DFT results

Bi1 Cu1 O2 (R-3m, #166); r2SCAN meta-GGA; bismuth electric field gradient (V$_{zz}$): 17.5 ×10²¹ V/m²; electric field gradient asymmetry η at the bismuth nucleus: 0.00; modulus of the bismuth nuclear quadrupole coupling e²Qq/h: 179 MHz; highest zero-field quadrupole resonance frequency of the Bi nuclei: 29.8 MHz; copper electric field gradient (V$_{zz}$): -9.27 ×10²¹ V/m²; electric field gradient asymmetry η at the copper nucleus: 0.00